Calculated properties

beryllium-doped CuGaSe2 with a dopant concentration of 10^20.2 cm⁻³, annealed at 600 °C after growth at 950 °C, an anion share of 1, a copper share of 1 and a hydrogen partial pressure of 10^0 bar / HSE (33% exact exchange) / E_A − E_V: 0.0408 eV
4H-SiC, doped with 10^19.2 cm⁻³ Al, grown at 1525 °C with anion share 0.8 / HSE06 with charged-cell correction / E_A − E_V: 0.213 eV
lithium-doped Cu2O with a dopant concentration of 10^15 cm⁻³, grown at 650 °C and anion share 0 / VASP (PBEsol with hybrid band edges) / E_A − E_V: 0.145 eV
GaN grown at 1100 °C and anion share 1 with Mg and Ge doping concentrations of 10^17.8 and 10^17.45 cm⁻³ / HSE (33% exact exchange) / E_A − E_V: 0.461 eV